{"compound": "trigonal CsAu3Se2", "space_group": "P-3m1, no. 164", "method": "HSE06", "computed energy gap [eV]": 2.45}
{"compound": "monoclinic Ag2Al", "space_group": "Cm, no. 8", "method": "r²SCAN", "average QTAIM charge of Ag [e]": -0.45, "average QTAIM charge of Al [e]": 0.91}
{"compound": "C22H27CoO6Ti", "space_group": "P1", "method": "r²SCAN+rVV10", "computed energy gap [eV]": 2.21}
{"compound": "orthorhombic Mg2PaN3", "space_group": "Immm, no. 71", "method": "HSE06", "computed smallest direct gap [eV]": 3.22, "computed Eg (with SOC) [eV]": 2.89, "computed smallest direct gap including spin–orbit coupling (SOC) [eV]": 3.01}
{"compound": "Sc4AuAsTe2", "space_group": "P2/m", "method": "r²SCAN", "average QTAIM charge of Sc [e]": 1.62, "average QTAIM charge of Au [e]": -1.95, "average QTAIM charge of As [e]": -1.84, "average QTAIM charge of Te [e]": -1.34}
{"compound": "tetragonal AcNiSi3", "space_group": "I4mm, no. 107", "method": "r²SCAN", "density of states at the Fermi level with spin-orbit coupling [per eV per atom]": 0.22}
{"compound": "Cu2TiS3", "space_group": "Cmc21", "method": "r²SCAN", "E(VB) − E(VB−1) [eV]": 0.42}
{"compound": "cubic CoGaSn", "space_group": "F-43m, no. 216", "method": "r²SCAN", "Co 3d orbital occupancy per atom": 8.1, "occupied Co 3d band center relative to the Fermi level [eV]": -1.37, "Ga 4s orbital occupancy per atom": 1.2, "occupied Ga 4s band center relative to the Fermi level [eV]": -6.54, "Ga 4p orbital occupancy per atom": 2.1, "occupied Ga 4p band center relative to the Fermi level [eV]": -3.87}